Simulation summary

compound & space group & functional & electronic DOS in a window of about ±0.4 eV centered on the Fermi energy [states/eV per atom] \\
\hline
ZnCu3O4 & Pm-3m & r2SCAN & 0.537 \\